With PBEsol ΔSCF on r2SCAN+rVV10 geometries, we obtain for a surface W atom (bonded to 10 W, and to W of the adsorbate; level with the adsorbate-free surface's top heavy atom) beside reacted WCl5 (split into Cl3W (on W) and 2 × Cl (on W)) on bare W(110) surface (coverage 0.88 per nm²) (remark: its lab check passed, but had no case like this; other products may be lower) a core-level W 4f7/2 binding energy (from the Fermi level, calibrated to one measured line) of 31.00 eV and a core-level W 4f7/2 binding-energy shift (relative to the substrate's own line) of -0.40 eV.